Simulation summary

Calculations on MgY$_2$Ag [Fm-3m] with LDA (remark: without LO-TO splitting) yield a highest zone-center phonon frequency of 237 cm⁻¹.

With PBEsol, we obtain for Hf$_2$CrN$_3$ [Immm] (remark: without LO-TO splitting) a highest zone-center phonon frequency of 637 cm⁻¹.